{"compound": "Si(100)(2×1) with two H atoms per dimer (one on each Si)", "system": "etch step H2O2(g) → H2O (near the surface, with no covalent bond to it) + O (on the site's neighbour Si and a further Si), with the surface's Si-Si parted (the first reaction of H2O2 near the C-Si back bond of (*Si)2(*SiH)CH; C in place of the reacting Si atom), 1.18 nm² surface cell", "method": "r²SCAN+rVV10", "TS bond distance of the O–O bond cleaved in the reaction [Å]": 1.66, "lower bound for the imaginary wavenumber at the transition state [cm⁻¹]": 367}